DFT results

Task: estimate the HSE06 result for a Sc substitutional on W (Sc_W) (next to 6 S) in Mo2 S5 Te3 W2 (P3m1) (1 of 6 replaced).
Answer: theoretical gap between filled and empty levels 0.000 eV

Q: What does HSE06 give for W substituting for Ta in TaAs (I41md) (1 in 18)?
A: The theoretical gap between filled and empty levels is 0.000 eV.

Task: estimate the HSE06 result for a C substitutional on P (C_P) (site 4 of 5) in As1 Ga1 In5 P5 (P3m1) (1 of 20 replaced).
Answer: theoretical gap between filled and empty levels 0.000 eV

Task: estimate the r²SCAN result for a Nb substitutional on Sc (Nb_Sc) in Rh1 Sc1 Zn4 (F-43m) (1 of 4 replaced).
Answer: theoretical gap between filled and empty levels 0.000 eV

Task: estimate the HLE17 result for a neutral F monovacancy (V_F) in As1 F1 O1 (Pna2_1) (24-atom simulation cell).
Answer: theoretical gap between filled and empty levels 2.217 eV

Q: What does PBEsol+D3 give for Ge substituting for P in BaSrAg2P2 (P-3m1) (1 in 8) (remark: doubtful: the moment doesn't fit the electron count, so bands are partly filled on this k-mesh)?
A: The theoretical gap between filled and empty levels is 0.000 eV.

Q: What does HSE06+D3(BJ) give for a P substitutional on O (P_O) in Cl4 Mo1 O1 (I4) (1 of 4 replaced) (remark: doubtful: the cell's symmetry or starting geometry may have kept it from a lower structure)?
A: The theoretical gap between filled and empty levels is 0.717 eV.

Task: estimate the PBEsol result for a S substitutional on P (S_P) (next to 1 B) in Al1 B1 In1 P3 (P3m1) (1 of 27 replaced).
Answer: theoretical gap between filled and empty levels 0.000 eV

Q: What does PBEsol give for a neutral Fe monovacancy (V_Fe) in Fe1 La1 O6 Sn1 Sr1 (Pc) (40-atom simulation cell) (remark: not the ground state)?
A: The theoretical gap between filled and empty levels is 0.101 eV.

Q: What does LDA give for a Re substitutional on Cu (Re_Cu) (site 2 of 2) in kesterite-type Cu2ZnGeTe4 (1 of 8 replaced)?
A: The theoretical gap between filled and empty levels is 0.000 eV.

Q: What does HSEsol give for Al1 As3 In5 Sb3 (P3m1)?
A: The theoretical gap between filled and empty levels is 0.000 eV.

Q: What does vdW-DF3-opt1 give for Cd5 S6 Te2 Zn3 (R3m)?
A: The theoretical gap between filled and empty levels is 0.000 eV.

Q: What does PBEsol give for an In substitutional on Cd (In_Cd) (site 2 of 3) in Cd1 O2 Zn1 (P3m1) (In doping level: 11.1%)?
A: The theoretical gap between filled and empty levels is 0.000 eV.

Q: What does r2SCAN+D3(BJ)-ATM give for Mg substituting for Al in AlVO4 (P2/c) (1 in 4)?
A: The theoretical gap between filled and empty levels is 0.517 eV.

Q: What does TM give for a neutral Cd interstitial in Cd3ZnS3Se (Amm2) (32-atom cell)?
A: The theoretical gap between filled and empty levels is 0.332 eV.

Q: What does PBEsol give for a S substitutional on As (S_As) (site 1 of 3) in Al5 As3 Ga3 Sb5 (Cm) (1 of 9 replaced)?
A: The theoretical gap between filled and empty levels is 0.000 eV.

Q: What does HSE06 give for a P substitutional on O (P_O) (site 1 of 2) in ramsdellite-type TiO2 (1 of 16 replaced)?
A: The theoretical gap between filled and empty levels is 0.928 eV, the net spin moment of the cell is 1 μB and the largest spin moment on one atom is 0.494 μB.

Task: estimate the HSE06 result for TaNbP2 (C2).
Answer: theoretical gap between filled and empty levels 0.000 eV

Q: What does PBEsol+D3(BJ) give for antifluorite Mg2Ge (Fm-3m)?
A: The theoretical gap between filled and empty levels is 0.036 eV.

Q: What does PBEsol give for a Br substitutional on S (Br_S) (site 1 of 2) in Hf3 S2 Se6 Zr1 (P3m1) (1 of 8 replaced)?
A: The theoretical gap between filled and empty levels is 0.000 eV.

Task: estimate the r²SCAN result for a neutral Cr monovacancy (V_Cr) in C1 Cr1 Hf1 N1 (Cm) (32-atom simulation cell) (remark: doubtful: the moment doesn't fit the electron count, so bands are partly filled on this k-mesh).
Answer: theoretical gap between filled and empty levels 0.000 eV

Q: What does HSE06 give for a Pb substitutional on Hf (Pb_Hf) in Hf1 Te5 (Cmcm) (1 of 6 replaced)?
A: The theoretical gap between filled and empty levels is 0.000 eV.

Q: What does PBE0 give for a neutral U monovacancy (V_U) in Cs2 O4 U1 (Cmmm) (28-atom simulation cell)?
A: The theoretical gap between filled and empty levels is 1.431 eV, the net spin moment of the cell is 6 μB and the largest spin moment on one atom is 0.936 μB.

Task: estimate the DD-RSH-CAM result for neutral interstitial Rh (Rh_i) in I1 O6 Rh1 Sr1 (P312) (27-atom simulation cell).
Answer: theoretical gap between filled and empty levels 2.356 eV, net spin moment of the cell 3 μB and largest spin moment on one atom 0.402 μB

Task: estimate the PBEsol result for a P substitutional on S (P_S) (site 1 of 3) in a sheet of Ga2 In2 S3 Te3 (1 of 6 replaced).
Answer: theoretical gap between filled and empty levels 0.000 eV

Task: estimate the PBEsol result for a Si substitutional on Sn (Si_Sn) in L12 Pd3Sn (1 of 8 replaced).
Answer: theoretical gap between filled and empty levels 0.000 eV

Q: What does rVV10 give for a Sr substitutional on In (Sr_In) in In1 Si1 Te3 (P-31m) (1 of 6 replaced)?
A: The theoretical gap between filled and empty levels is 0.000 eV.

Q: What does r²SCAN give for BaCa3Pd (I4mm)?
A: The theoretical gap between filled and empty levels is 0.000 eV.

Task: estimate the r2SCAN50 result for a neutral Ge monovacancy (V_Ge) in Cl3 Ge1 Na1 (R3c) (30-atom simulation cell).
Answer: theoretical gap between filled and empty levels 5.099 eV

Q: What does HSE06 give for a Ca substitutional on Sb (Ca_Sb) (6-fold site) in Sb4 Te3 (R-3m) (1 of 16 replaced)?
A: The theoretical gap between filled and empty levels is 0.000 eV.

Task: estimate the N12 result for a Ga substitutional on Zn (Ga_Zn) (site 2 of 3) in Cd2 Mg3 Se8 Zn3 (Pm) (1 of 6 replaced).
Answer: theoretical gap between filled and empty levels 0.000 eV

Task: estimate the PBEsol result for a neutral Sb monovacancy (V_Sb) in As3 In4 Sb1 (I-42m) (32-atom simulation cell).
Answer: theoretical gap between filled and empty levels 0.000 eV